NiCp2 adsorbed on amorphous HfO2 with 6.7 OH per nm², coverage 0.84 per nm², intact by rev-vdW-DF2//r²SCAN+rVV10 (remark: not checked against measurements; one small patch, and a learned potential made the glass) => adsorption energy, defined as E(adsorbate/surface) − E(surface) − E(free adsorbate) -0.88 eV
aniline adsorbed on bare monoclinic ZrO2(-111), coverage 0.75 per nm², intact by RPA@PBEsol//r²SCAN+rVV10 (remark: not checked against measurements) => adsorption energy, defined as E(adsorbate/surface) − E(surface) − E(free adsorbate) -1.56 eV
HBr adsorbed on bare α-quartz SiO2(0001) with siloxane-bridge termination, intact molecule, surface coverage 0.70 nm^-2 by ωB97M-V//r²SCAN+rVV10 (remark: not checked against measurements) => adsorption energy, defined as E(adsorbate/surface) − E(surface) − E(free adsorbate) -0.21 eV
NO adsorption on Si(100)-2×1 with a single H on each atom of every dimer, intact molecule, surface coverage 0.85 nm^-2 by r²SCAN+rVV10 (remark: not checked against measurements; at best metastable, as a reacted form is lower in r2SCAN+rVV10) => adsorption energy, defined as E(adsorbate/surface) − E(surface) − E(free adsorbate) -0.20 eV
atomic N adsorbed on β-Si3N4(0001) with 6.0 F and 6.0 NH per nm², at an adsorbate coverage of 0.67 per square nanometre by r²SCAN+rVV10 (remark: not checked against measurements; a bond of the surface opens) => adsorption energy, defined as E(adsorbate/surface) − E(surface) − E(free adsorbate) -1.31 eV, adsorption energy referenced to half a gas-phase N2 molecule 3.48 eV
HCN on Rh(111) by rev-vdW-DF2 (remark: this method missed its lab check) => energy of adsorption (negative = exothermic) -1.53 eV, formation energy E_f with respect to gaseous CH4, NH3 and H2 1.68 eV
SiH2Cl2/c-TaN(100), clean surface, distorted, intact molecule, surface coverage 0.65 nm^-2 by vdW-DF2 (remark: the same calculation in r2SCAN+rVV10 missed its lab check; the thin slab distorts; the surface is metastable, as it has a lower form; at best metastable, as a reacted form is lower in r2SCAN+rVV10) => adsorption energy, defined as E(adsorbate/surface) − E(surface) − E(free adsorbate) -1.91 eV
O-precovered Mo(110) (8.0 O per nm²) with adsorbed MoOBr2, slab area 1.12 × 10⁻¹⁴ cm² per cell by r²SCAN+rVV10//rev-vdW-DF2 (remark: the same calculation in rev-vdW-DF2 missed its lab check on clean surfaces) => energy of adsorption (negative = exothermic) -4.08 eV
tmeda adsorbed on Co(0001), tmeda: tetramethylethylenediamine by rev-vdW-DF2 (remark: this method missed its lab check) => energy of adsorption (negative = exothermic) -1.45 eV, formation energy E_f with respect to gaseous CH4, NH3 and H2 4.30 eV
Cl-precovered Ru(0001) (7.9 Cl per nm²) with adsorbed HI, slab area 1.02 × 10⁻¹⁴ cm² per cell by r²SCAN+rVV10//rev-vdW-DF2 (remark: the same calculation in rev-vdW-DF2 missed its lab check on clean surfaces; an adsorbed state may be short-lived) => energy of adsorption (negative = exothermic) -0.21 eV
HfCl4 adsorbed on amorphous Al2O3 with 7.2 OH per nm², coverage 0.90 per nm², intact by ωB97M-V//r²SCAN+rVV10 (remark: not checked against measurements; one small patch, and a learned potential made the glass; the surface is metastable, as it has a lower form; a bond of the surface opens) => adsorption energy, defined as E(adsorbate/surface) − E(surface) − E(free adsorbate) -2.84 eV
cyclo-CH(CH2CH3)CH2CH2CH2CH2 adsorbed on Ni(111) by r²SCAN+rVV10//rev-vdW-DF2 (remark: the same calculation in rev-vdW-DF2 missed its lab check) => energy of adsorption (negative = exothermic) -0.89 eV, reaction energy of formation from gaseous CH4 and gaseous H2 4.38 eV
MgCp2 adsorbed on AlN(0001), with NH2 on three in four of the top Al atoms and NH3 on the rest, intact molecule, surface coverage 1.00 nm^-2 by RPBE-D3//r²SCAN+rVV10 (remark: not checked against measurements; the slab has an unscreened polarization field) => adsorption energy, defined as E(adsorbate/surface) − E(surface) − E(free adsorbate) -0.56 eV
BuPO3H2 adsorbed on Si0.5Ge0.5(100)-(2×1), with one H on each dimer atom, intact molecule, surface coverage 0.41 nm^-2 by r²SCAN+rVV10 (remark: not checked against measurements; one random arrangement of the alloy; at best metastable, as a reacted form is lower in r2SCAN+rVV10) => adsorption energy, defined as E(adsorbate/surface) − E(surface) − E(free adsorbate) -0.69 eV
CNMe adsorbed on bare Cu(111), intact molecule, surface coverage 1.14 nm^-2 by vdW-DF2 (remark: the same calculation in r2SCAN+rVV10 missed its lab check) => adsorption energy, defined as E(adsorbate/surface) − E(surface) − E(free adsorbate) -0.69 eV
Si2Cl6 adsorbed on bare Ge(100), with buckled dimers (p(2×2)), coverage 0.78 per nm², intact by r²SCAN+rVV10 (remark: this method missed its lab check; at best metastable, as a reacted form is lower in r2SCAN+rVV10) => adsorption energy, defined as E(adsorbate/surface) − E(surface) − E(free adsorbate) -0.70 eV
TiN(111) with a full layer of O in place of the next N layer, with adsorbed HCl, intact molecule, surface coverage 1.08 nm^-2 by vdW-DF2 (remark: not checked against measurements; an idealized termination) => adsorption energy, defined as E(adsorbate/surface) − E(surface) − E(free adsorbate) -0.19 eV
NH adsorbed on bare C54-TiSi2(001), coverage 0.64 per nm², intact by r²SCAN+rVV10 (remark: not checked against measurements; the thin slab distorts; the surface is metastable, as it has a lower form) => adsorption energy, defined as E(adsorbate/surface) − E(surface) − E(free adsorbate) -5.59 eV
MoO2Cl2 adsorbed on Si-terminated tetragonal MoSi2(112) precovered with 7.3 O per nm², 1.24 nm² cell by RPBE//rev-vdW-DF2 (remark: the same calculation in rev-vdW-DF2 missed its lab check on clean surfaces; the surface itself rearranges; an adsorbed state may be short-lived; it may split as it lands; the layer has a lower arrangement that the search missed; may include a further rebuilding of the surface) => energy of adsorption (negative = exothermic) -1.48 eV
atomic I adsorbed on Si-terminated PtSi(011) (axes b < a < c) precovered with 6.3 Cl per nm², 1.58 nm² cell by optB88-vdW//rev-vdW-DF2 (remark: the same calculation in rev-vdW-DF2 missed its lab check on clean surfaces; the surface itself rearranges) => energy of adsorption (negative = exothermic) -1.68 eV, shift in adsorption energy vs. the clean surface (positive if weaker) 1.04 eV
WCl6 on hydroxylated anatase TiO2(001) with 4.7 terminal OH per nm², intact molecule, surface coverage 0.78 nm^-2 by HSE06-D3//r²SCAN+rVV10 (remark: not checked against measurements; the real surface's reconstruction is left out) => adsorption energy, defined as E(adsorbate/surface) − E(surface) − E(free adsorbate) -0.82 eV